First-principles data

Task: estimate the HSE06+D3 result for monoclinic ordered Sb2Se0.5Te2.5 (Cm, #8).
Answer: lattice constant a 7.304 Å, b lattice parameter 4.217 Å and lattice parameter c 20.38 Å

Task: estimate the DFT-r2SCAN result for a substitutional N impurity at the O site (next to 6 Ba) in rhombohedral Ba3NiO4 (R-3c, #167) (on 1 of 16 sublattice sites).
Answer: lattice constant a 7.846 Å, lattice parameter c 16.72 Å, average bond length at the dopant site (6 nearest neighbors) 2.781 Å and volume change per atom 0.741 %

Q: What does DFT-HSE06 give for a substitutional Si impurity at the P site in orthorhombic KH2PO4 (Fdd2, #43) (on 1 of 4 sublattice sites)?
A: The lattice constant a is 10.68 Å, the b lattice parameter is 10.87 Å, the lattice parameter c is 7.106 Å, the average bond length at the dopant site (4 nearest neighbors) is 1.631 Å and the volume change per atom is 2.831 %.

Q: What does r²SCAN+rVV10 give for a substitutional vanadium impurity at the Mo site (site 2 of 3) in orthorhombic WMo3S2Se6 (Pmm2, #25) (on 1 of 6 sublattice sites)?
A: The lattice constant a is 3.278 Å, the b lattice parameter is 12.77 Å, the lattice parameter c is 5.680 Å, the average bond length at the dopant site (6 nearest neighbors) is 2.440 Å and the volume change per atom is -1.045 %.

Task: estimate the DFT-r2SCAN result for triclinic CsHg (P-1, #2).
Answer: lattice constant a 7.295 Å, b lattice parameter 7.598 Å and lattice parameter c 7.688 Å

Q: What does DFT-HSE06 give for a substitutional Sb impurity at the Bi site in rhombohedral YBiO3 (R3c, #161) (on 1 of 6 sublattice sites)?
A: The lattice constant a is 6.103 Å, the lattice parameter c is 15.43 Å, the average bond length at the dopant site (6 nearest neighbors) is 2.489 Å and the volume change per atom is 3.264 %.

Task: estimate the DFT-r2SCAN result for Cd2SeTe (Cm).
Answer: lattice constant a 16.59 Å, b lattice parameter 4.495 Å and lattice parameter c 7.753 Å

Q: What does DFT-r2SCAN give for a substitutional Pt impurity at the Pd site (4-fold site) in tetragonal Ca2MgPd3As4 (P-4m2, #115) (on 1 of 12 sublattice sites)?
A: The lattice constant a is 4.243 Å, the lattice parameter c is 10.88 Å, the average bond length at the dopant site (4 nearest neighbors) is 2.640 Å and the volume change per atom is -0.205 %.

Q: What does DFT-r2SCAN give for α-Sr2VO4 (I4/mmm, #139)?
A: The lattice constant a is 3.801 Å, the lattice parameter c is 12.72 Å, the mass density is 5.243 g cm⁻³, the mean NN distance is 2.100 Å and the minimum atomic pair distance r_min is 1.901 Å.
In the lab, it shows a = 3.834, c = 12.57 Å (tetragonal, polycrystal, powder X-ray diffraction).

Q: What does DFT-r2SCAN give for tetragonal Rh5Pt (P4/mmm, #123)?
A: The lattice constant a is 2.705 Å, the lattice parameter c is 11.51 Å, the mass density is 14.00 g cm⁻³, the mean NN distance is 2.681 Å and the minimum atomic pair distance r_min is 2.671 Å.

Q: What does DFT-r2SCAN give for a substitutional Sb impurity at the S site (site 4 of 4) in monoclinic Hg2ZnS2Se (Cm, #8) (on 1 of 12 sublattice sites)?
A: The lattice constant a is 13.77 Å, the b lattice parameter is 4.077 Å, the lattice parameter c is 11.97 Å, the average bond length at the dopant site (4 nearest neighbors) is 2.636 Å and the volume change per atom is 1.870 %.

Task: estimate the DFT-r2SCAN result for rhombohedral Y8CuTe4Se3 (R-3m, #166).
Answer: lattice constant a 8.392 Å and lattice parameter c 21.07 Å

Q: What does DFT-r2SCAN give for a substitutional Au impurity at the Pd site (4-fold site) in orthorhombic Pd7BiAs2 (Fmmm, #69) (on 1 of 21 sublattice sites)?
A: The lattice constant a is 5.698 Å, the b lattice parameter is 6.053 Å, the lattice parameter c is 19.92 Å, the average bond length at the dopant site (4 nearest neighbors) is 2.657 Å and the volume change per atom is 0.951 %.

Task: estimate the r²SCAN+D3(BJ) result for trigonal Hf3Sn2S2Se8 (P-3m1, #164).
Answer: lattice constant a 3.748 Å and lattice parameter c 30.78 Å

Task: estimate the DFT-r2SCAN result for a substitutional Cd impurity at the Ag site in rhombohedral Ag3AuSe2 (R32, #155) (on 1 of 12 sublattice sites).
Answer: lattice constant a 7.382 Å, lattice parameter c 8.582 Å, average bond length at the dopant site (8 nearest neighbors) 2.894 Å and volume change per atom 0.816 %

Q: What does DFT-r2SCAN give for rhombohedral Zn13Al2 (R-3m, #166)?
A: The lattice constant a is 7.084 Å and the lattice parameter c is 17.21 Å.

Q: What does DFT-PBEsol give for rhombohedral ScF3 (R-3c, #167)?
A: The lattice constant a is 5.676 Å and the lattice parameter c is 13.92 Å.

Task: estimate the DFT-r2SCAN result for a sheet of Mo5Se8Te2.
Answer: lattice constant a 3.366 Å, b lattice parameter 29.09 Å and distance between the outermost atomic planes 3.837 Å

Task: estimate the DFT-r2SCAN result for trigonal Pb5CdS6 (P-3m1, #164).
Answer: lattice constant a 4.160 Å and lattice parameter c 20.41 Å

Task: estimate the DFT-r2SCAN result for orthorhombic NiGaAlO4 (Imma, #74) (remark: not the ground state).
Answer: lattice constant a 5.695 Å, b lattice parameter 5.792 Å and lattice parameter c 8.174 Å

Q: What does DFT-r2SCAN give for monoclinic La2CoAg (P21/m, #11)?
A: The lattice constant a is 5.837 Å, the b lattice parameter is 4.589 Å, the lattice parameter c is 8.077 Å, the mass density is 7.257 g cm⁻³, the mean NN distance is 2.701 Å and the conventional-cell β is 109.9 °.

Task: estimate the DFT-PBEsol result for a sheet of BiSb2GaSe6.
Answer: lattice constant a 4.005 Å, b lattice parameter 6.790 Å and distance between the outermost atomic planes 7.174 Å

Task: estimate the DFT-r2SCAN result for a substitutional Na impurity at the Li site in layered LiRhO2 (on 1 of 13 sublattice sites).
Answer: lattice constant a 3.048 Å, lattice parameter c 14.20 Å, average bond length at the dopant site (6 nearest neighbors) 2.242 Å and volume change per atom 1.298 %

Q: What does DFT-r2SCAN give for Ga substituting for Au in purple plague (AuAl2) (Fm-3m) (7.69% Ga)?
A: The lattice constant a is 6.010 Å, the average bond length at the dopant site (8 nearest neighbors) is 2.634 Å and the volume change per atom is -0.051 %.

Q: What does DFT-r2SCAN give for trigonal Zr6CN (P-31c, #163)?
A: The lattice constant a is 5.714 Å and the lattice parameter c is 10.59 Å.

Q: What does DFT-r2SCAN give for monoclinic ZrTiSi2O8 (Cm, #8)?
A: The lattice constant a is 11.94 Å, the b lattice parameter is 3.636 Å and the lattice parameter c is 6.891 Å.

Task: estimate the DFT-r2SCAN result for rhombohedral La8Ir3PdAu4 (R-3m, #166).
Answer: lattice constant a 8.502 Å and lattice parameter c 21.57 Å

Q: What does DFT-r2SCAN give for trigonal SnHgS2 (P-3m1, #164)?
A: The lattice constant a is 3.657 Å, the lattice parameter c is 9.226 Å, the mass density is 5.957 g cm⁻³, the mean NN distance is 2.845 Å and the minimum atomic pair distance r_min is 2.574 Å.

Q: What does DFT-r2SCAN give for a substitutional Ru impurity at the Zn site in chalcopyrite ZnSiP2 (10% Ru-doped)?
A: The lattice constant a is 5.388 Å, the lattice parameter c is 10.40 Å, the average bond length at the dopant site (4 nearest neighbors) is 2.296 Å and the volume change per atom is -0.284 %.

Task: estimate the DFT-r2SCAN result for a substitutional Ge impurity at the Ga site in trigonal Cu2InGaO4 (P-3m1, #164) (on 1 of 4 sublattice sites).
Answer: lattice constant a 3.151 Å, lattice parameter c 11.62 Å, average bond length at the dopant site (6 nearest neighbors) 2.017 Å and volume change per atom 1.171 %

Q: What does r²SCAN+rVV10 give for a substitutional Br impurity at the Te site (site 6 of 6) in trigonal HfMo3Se2Te6 (P3m1, #156) (on 1 of 24 sublattice sites)?
A: The lattice constant a is 3.558 Å, the lattice parameter c is 27.76 Å, the average bond length at the dopant site (3 nearest neighbors) is 2.752 Å and the volume change per atom is -0.402 %.

Task: estimate the r²SCAN+rVV10 result for a substitutional Ga impurity at the Ge site in monoclinic SrGeBr4 (C2, #5) (on 1 of 6 sublattice sites).
Answer: lattice constant a 12.39 Å, b lattice parameter 4.479 Å, lattice parameter c 7.377 Å, average bond length at the dopant site (6 nearest neighbors) 2.898 Å and volume change per atom -0.188 %